Calculated properties

monoclinic Au₈HfBaSb₄ in #12 | PET-OMAD-S (machine-learned potential) (remark: without LO-TO splitting) | ω_max(Γ) 145 cm⁻¹
rhombohedral NbTaLi₂O₆ in #148, -1.5% biaxial strain in the (0001) plane | MACE-MPA-0 (machine-learned potential) (remark: without LO-TO splitting) | ω_max(Γ) 891 cm⁻¹
monoclinic Nb₃ZrC₂N₂ in #6 | MACE-MPA-0 (machine-learned potential) (remark: without LO-TO splitting) | ω_max(Γ) 528 cm⁻¹
cubic Si₃C₅ in #215, -2.25% biaxial strain in the (001) plane | PBE (remark: without LO-TO splitting) | ω_max(Γ) 919 cm⁻¹
trigonal ordered Hg₀.₅Cd₀.₅Se in #156, at 1 GPa | Stillinger-Weber (force field) (remark: without LO-TO splitting) | ω_max(Γ) 253 cm⁻¹
Ba3In2O3Te3 in Imm2 | MACE-MPA-0 (machine-learned potential) (remark: without LO-TO splitting) | ω_max(Γ) 548 cm⁻¹
tetragonal HfTeF₂ in #123 | RPBE (remark: without LO-TO splitting) | ω_max(Γ) 378 cm⁻¹
calcite-type aluminium orthoborate | PBE (remark: without LO-TO splitting) | ω_max(Γ) 1223 cm⁻¹